First-principles data

With DFT (r2SCAN), we obtain for LaAg2Si2 (I4/mmm) a mean Bader basin volume V_Bader of La of 21.8 Å3, a mean Bader basin volume V_Bader of Ag of 19.5 Å3 and a mean Bader basin volume V_Bader of Si of 19.1 Å3.

Calculations on LaIr3Ge2 (P6/mmm) with DFT (r2SCAN) yield a mean Bader basin volume V_Bader of La of 20.2 Å3, a mean Bader basin volume V_Bader of Ir of 20.1 Å3 and a mean Bader basin volume V_Bader of Ge of 12.9 Å3.

With DFT (r2SCAN), we obtain for VSn2 (P6222) a mean Bader basin volume V_Bader of V of 14.1 Å3 and a mean Bader basin volume V_Bader of Sn of 24.0 Å3.

With DFT (r2SCAN), we obtain for PrSiP3 (Pna21) a mean Bader basin volume V_Bader of Pr of 20.3 Å3, a mean Bader basin volume V_Bader of Si of 8.2 Å3 and a mean Bader basin volume V_Bader of P of 26.5 Å3.